Computed values

[r2SCAN] Ge dangling bond (backed by two Ge and one O) with P in place of the Ge near the interface of SiO2 on Ge(001), located in Ge, interface 1 at a distance of 0.6 Å (remark: one site in one model; shallow levels aren't counted): single stable charge state over the full range of E_F in the Ge gap = 0.00 e